Computed values

With HSE06 hybrid DFT, we obtain for V_O + H near the interface of a-Al2O3 on bixbyite In2O3(001) (z = 5.2 Å into amorphous Al2O3, with z = 0 at interface 1) (remark: one site in one model; the defect moves or rebonds away from this site; a lower structure may be missing; the passivant doesn't stay bonded at the defect; includes a wider rearrangement of the stack; not checked against measurements) a binding energy (positive if bound) relative to interstitial H 4.9 Å into the amorphous Al2O3 (Fermi level at the VBM of bixbyite In2O3) of 0.54 eV and a binding energy (positive if bound) relative to interstitial H 4.9 Å into the amorphous Al2O3 (Fermi level at the CBM of bixbyite In2O3) of 0.54 eV.